DFT results

Calculations on polar orthorhombic (Pca21) Hf0.5Zr0.5O2 with Sc on 6.25% of the cation sites and W on 3.12% of the cation sites (zero stress, single Zr15Hf14Sc2WO64 SQS cell, homogeneous polarization switching with polar and spacer layers interchanged) with r²SCAN+rVV10 (remark: not checked against measurements) yield an energy of the reversed state relative to the start, with the dopants left in place of 1.5 meV per formula unit and a spontaneous polarization (half the charge switched along c) of 53.5 μC/cm².